Calculated properties

formula, method, remark, refractive index n at λ = 633 nm
amorphous Zn48Sn35Ga17 oxide, r²SCAN with HSE06's shift, a learned potential made the glass, 2.024